Simulation summary

Task: estimate the r2SCAN + spin-orbit coupling + Boltzmann transport with a constant relaxation time result for HfGeTe [P4/nmm] (r2SCAN structure) (remark: the same calculation in r2SCAN missed its lab check on Hall coefficients for a constant mean free path; so anisotropic that a polycrystal's value can lie far from the mean).
Answer: ordinary R_H (B ∥ a, B → 0, 295 K) -1.69 ×10⁻¹⁰ m³/C, low-field ordinary R_H (295 K, H ∥ c) 2.38 ×10⁻¹⁰ m³/C and directional mean of the ordinary Hall coefficient for ω_cτ ≪ 1 at 295 K (R_H < 0 for electrons) -0.332 ×10⁻¹⁰ m³/C

Task: estimate the r2SCAN + spin-orbit coupling + Boltzmann transport with a constant relaxation time result for Pd5CdAs [P4/mmm] (after r2SCAN structural relaxation) (remark: the same calculation in r2SCAN missed its lab check on Hall coefficients for a constant mean free path; a component's sign depends on the scattering that is assumed).
Answer: ordinary R_H (B ∥ a, B → 0, 295 K) 1.53 ×10⁻¹⁰ m³/C, low-field ordinary R_H (295 K, H ∥ c) -1.50 ×10⁻¹⁰ m³/C and directional mean of the ordinary Hall coefficient for ω_cτ ≪ 1 at 295 K (R_H < 0 for electrons) 0.524 ×10⁻¹⁰ m³/C

Q: What does PBEsol + Boltzmann transport with a constant mean free path give for AgO (silver(I,III) oxide) [P42/mmc] (after r2SCAN structural relaxation) (remark: the same calculation in r2SCAN missed its lab check)?
A: The ordinary R_H (B ∥ a, B → 0, 295 K) is -1.87 ×10⁻¹⁰ m³/C, the low-field ordinary R_H (295 K, H ∥ c) is 1.05 ×10⁻¹⁰ m³/C and the directional mean of the ordinary Hall coefficient for ω_cτ ≪ 1 at 295 K (R_H < 0 for electrons) is -0.897 ×10⁻¹⁰ m³/C.

Task: estimate the LAK + Boltzmann transport with a constant mean free path result for 3R-Nb2CS2 (after r2SCAN structural relaxation) (remark: the same calculation in r2SCAN missed its lab check; without dispersion, so weakly bound layers or chains may lie too far apart; the mean Hall coefficient's sign depends on the scattering that is assumed; so anisotropic that a polycrystal's value can lie far from the mean).
Answer: ordinary R_H (B ∥ a, B → 0, 295 K) 1.90 ×10⁻¹⁰ m³/C, low-field ordinary R_H (295 K, H ∥ c) -4.91 ×10⁻¹⁰ m³/C and directional mean of the ordinary Hall coefficient for ω_cτ ≪ 1 at 295 K (R_H < 0 for electrons) -0.371 ×10⁻¹⁰ m³/C

Q: What does HSE06 + Boltzmann transport with a constant mean free path give for La2Ir3Ge5 [Ibam] (r2SCAN cell and atomic positions, with b > a > c) (remark: the same calculation in r2SCAN missed its lab check)?
A: The ordinary R_H (B ∥ a, B → 0, 295 K) is 3.34 ×10⁻¹⁰ m³/C, the low-field ordinary Hall constant at 295 K for a field applied along the b direction (positive if hole-like) is -8.42 ×10⁻¹⁰ m³/C, the low-field ordinary R_H (295 K, H ∥ c) is 10.8 ×10⁻¹⁰ m³/C and the directional mean of the ordinary Hall coefficient for ω_cτ ≪ 1 at 295 K (R_H < 0 for electrons) is 1.92 ×10⁻¹⁰ m³/C.

Q: What does r2SCAN + spin-orbit coupling + Boltzmann transport with a constant relaxation time give for m-tantalum trisulfide (r²SCAN geometry, b < a < c setting) (remark: the same calculation in r2SCAN missed its lab check on Hall coefficients for a constant mean free path; without dispersion, so weakly bound layers or chains may lie too far apart; a component's sign depends on the scattering that is assumed; so anisotropic that a polycrystal's value can lie far from the mean; numerically unsure, as it hardly conducts in one direction)?
A: The directional mean of the ordinary Hall coefficient for ω_cτ ≪ 1 at 295 K (R_H < 0 for electrons) is -18.0 ×10⁻¹⁰ m³/C.

Task: estimate the HSE06 + Boltzmann transport with a constant relaxation time result for Pt3Ga7 [Im-3m] (after r2SCAN structural relaxation) (remark: the same calculation in r2SCAN missed its lab check on Hall coefficients for a constant mean free path; the mean Hall coefficient's sign depends on the scattering that is assumed).
Answer: ordinary R_H (295 K, B → 0) -0.261 ×10⁻¹⁰ m³/C

Q: What does r2SCAN + Boltzmann transport with a constant relaxation time give for epsilon-Cu3Sn [Pmmn] (r2SCAN structure, axes a < c < b) (remark: this method missed its lab check on Hall coefficients for a constant mean free path)?
A: The ordinary R_H (B ∥ a, B → 0, 295 K) is 0.170 ×10⁻¹⁰ m³/C, the low-field ordinary Hall constant at 295 K for a field applied along the b direction (positive if hole-like) is 0.505 ×10⁻¹⁰ m³/C, the low-field ordinary R_H (295 K, H ∥ c) is 1.16 ×10⁻¹⁰ m³/C and the directional mean of the ordinary Hall coefficient for ω_cτ ≪ 1 at 295 K (R_H < 0 for electrons) is 0.613 ×10⁻¹⁰ m³/C.

Q: What does r2SCAN + Boltzmann transport with a constant mean free path give for BaHg [Pm-3m] (after r2SCAN structural relaxation) (remark: this method missed its lab check; the mean Hall coefficient's sign depends on the scattering that is assumed)?
A: The ordinary R_H (295 K, B → 0) is 1.62 ×10⁻¹⁰ m³/C.

Task: estimate the PBEsol + Boltzmann transport with a constant mean free path result for ZrCo3B2 [R-3m] (after r2SCAN structural relaxation) (remark: the same calculation in r2SCAN missed its lab check; so anisotropic that a polycrystal's value can lie far from the mean).
Answer: ordinary R_H (B ∥ a, B → 0, 295 K) 3.95 ×10⁻¹⁰ m³/C, low-field ordinary R_H (295 K, H ∥ c) -2.29 ×10⁻¹⁰ m³/C and directional mean of the ordinary Hall coefficient for ω_cτ ≪ 1 at 295 K (R_H < 0 for electrons) 1.87 ×10⁻¹⁰ m³/C

Task: estimate the PBEsol + Boltzmann transport with a constant mean free path result for Pd5Ga3 [Pbam] (r2SCAN cell and atomic positions, with b > a > c) (remark: the same calculation in r2SCAN missed its lab check; a component's sign depends on the scattering that is assumed).
Answer: ordinary R_H (B ∥ a, B → 0, 295 K) -2.61 ×10⁻¹⁰ m³/C, low-field ordinary Hall constant at 295 K for a field applied along the b direction (positive if hole-like) -4.36 ×10⁻¹⁰ m³/C, low-field ordinary R_H (295 K, H ∥ c) -4.19 ×10⁻¹⁰ m³/C and directional mean of the ordinary Hall coefficient for ω_cτ ≪ 1 at 295 K (R_H < 0 for electrons) -3.72 ×10⁻¹⁰ m³/C

Q: What does LAK + Boltzmann transport with a constant mean free path give for LiRhSn4 [I4/mcm] (after r2SCAN structural relaxation) (remark: the same calculation in r2SCAN missed its lab check; a component's sign depends on the scattering that is assumed; may not be converged; so anisotropic that a polycrystal's value can lie far from the mean)?
A: The ordinary R_H (B ∥ a, B → 0, 295 K) is -6.33 ×10⁻¹⁰ m³/C, the low-field ordinary R_H (295 K, H ∥ c) is 5.23 ×10⁻¹⁰ m³/C and the directional mean of the ordinary Hall coefficient for ω_cτ ≪ 1 at 295 K (R_H < 0 for electrons) is -2.47 ×10⁻¹⁰ m³/C.

Q: What does r2SCAN + spin-orbit coupling + Boltzmann transport with a constant relaxation time give for Rh2Ga9 [Pc] (r²SCAN geometry, b < a < c setting) (remark: the same calculation in r2SCAN missed its lab check on Hall coefficients for a constant mean free path)?
A: The directional mean of the ordinary Hall coefficient for ω_cτ ≪ 1 at 295 K (R_H < 0 for electrons) is -1.50 ×10⁻¹⁰ m³/C.

Q: What does PBEsol + Boltzmann transport with a constant relaxation time give for C11b Hf2Cu (after r2SCAN structural relaxation) (remark: the same calculation in r2SCAN missed its lab check on Hall coefficients for a constant mean free path; a component's sign depends on the scattering that is assumed)?
A: The ordinary R_H (B ∥ a, B → 0, 295 K) is 0.402 ×10⁻¹⁰ m³/C, the low-field ordinary R_H (295 K, H ∥ c) is -0.182 ×10⁻¹⁰ m³/C and the directional mean of the ordinary Hall coefficient for ω_cτ ≪ 1 at 295 K (R_H < 0 for electrons) is 0.207 ×10⁻¹⁰ m³/C.

Q: What does r2SCAN + spin-orbit coupling + Boltzmann transport with a constant relaxation time give for Ca5Pd6Ge6 [Im-3m] (r2SCAN structure) (remark: the same calculation in r2SCAN missed its lab check on Hall coefficients for a constant mean free path; the mean Hall coefficient's sign depends on the scattering that is assumed)?
A: The ordinary R_H (295 K, B → 0) is -0.225 ×10⁻¹⁰ m³/C.

Task: estimate the r2SCAN + Boltzmann transport with a constant relaxation time result for Li4La3Ge4 [Immm] (r²SCAN geometry, a < b < c setting) (remark: this method missed its lab check on Hall coefficients for a constant mean free path; so anisotropic that a polycrystal's value can lie far from the mean).
Answer: ordinary R_H (B ∥ a, B → 0, 295 K) -2.42 ×10⁻¹⁰ m³/C, low-field ordinary Hall constant at 295 K for a field applied along the b direction (positive if hole-like) 7.07 ×10⁻¹⁰ m³/C, low-field ordinary R_H (295 K, H ∥ c) 15.8 ×10⁻¹⁰ m³/C and directional mean of the ordinary Hall coefficient for ω_cτ ≪ 1 at 295 K (R_H < 0 for electrons) 6.81 ×10⁻¹⁰ m³/C